DFT results

* Pb2SnS2Se (space group Pm, No. 6), neutral missing Pb atom (VPb) (site 3 of 4), supercell of 24 atoms: DFT-HSE06 calculated ε(lowest unoccupied) − ε(highest occupied) 0.000 eV
* CdSnO2 (space group P21/m, No. 11), (001)-oriented surface, 15.3-Å-thick slab: DFT-r2SCAN surface energy per unit area 0.67 J m⁻²
* Rh5Pt (space group P4/mmm, No. 123), (110)-oriented surface, 7.6-Å-thick slab: MS0 electronic DOS in a window of about ±0.2 eV centered on the Fermi energy 1.784 states/eV per atom
* NiBiSe (space group P213, No. 198), (001)-oriented surface, 12.3-Å-thick slab: r2SCAN+rVV10 surface energy per unit area 0.72 J m⁻²
* CrIr5 (space group Cmmm, No. 65), (010)-oriented surface, 17.0-Å-thick slab: DFT-PBEsol vacuum work function 5.35 eV
* silicon diphosphide, Ge-for-P substitution (GeP) (site 2 of 4) in a sheet, site fraction 1/32: DFT-r2SCAN calculated largest energy gap near the Fermi level 0.837 eV, calculated ε(lowest unoccupied) − ε(highest occupied) 0.388 eV
* In4Ga3P6As (space group R3m, No. 160), Si-for-P substitution (SiP) (site 1 of 6), site fraction 1/18: DFT-r2SCAN calculated ε(lowest unoccupied) − ε(highest occupied) 0.000 eV
* Mn3Ga2Al (space group Cmmm, No. 65), (010)-oriented surface, 11.4-Å-thick slab: DFT-r2SCAN average nearest-neighbor distance ⟨dNN⟩ 2.650 angstrom, slab thickness d between the centres of the outermost atoms 9.776 angstrom, minimum nearest-neighbour distance 2.625 angstrom
* YRh2Bi2 (space group Pmmn, No. 59), (010)-oriented surface, 4.7-Å-thick slab: DFT-HSE06 (remark: doubtful: it includes the strain energy of another functional's geometry) surface energy per unit area 0.71 J m⁻²
* YIr2GaSi (space group P4/nmm, No. 129), (100)-oriented surface, 8.1-Å-thick slab: PET-OMat-S (machine-learned potential) surface energy per unit area 1.55 J m⁻²
* Zr2NbAg (space group P4/mmm, No. 123), (110)-oriented surface, 7.2-Å-thick slab: DFT-r2SCAN electronic DOS in a window of about ±0.2 eV centered on the Fermi energy 1.417 states/eV per atom
* ScZrTi2P2 (space group I4mm, No. 107), Cl-for-P substitution (ClP) (next to 4 Sc, 4 Ti and 1 Zr), site fraction 1/10: DFT-PBEsol substitutional energy 1.59 eV
* Cr2Rh5, (001) film, about 10 Å thick ({11-23} on the underlying hexagonal axes): N12 vacuum work function 4.14 eV
* body-centered cubic vanadium, (111)-oriented surface, 7.7-Å-thick slab: DFT-r2SCAN surface energy per unit area 2.94 J m⁻² [expt.: V (bcc, Im-3m): mean surface energy = 2.5 J/m²]
* VMoN (space group P4/nmm, No. 129), (100)-oriented surface, 7.2-Å-thick slab: DFT-r2SCAN (remark: doubtful) surface energy per unit area 2.67 J m⁻²
* Mg2NbN3 (space group C2/c): DFT-HSE06 hole eff. mass (directional harmonic avg.) 0.628 m0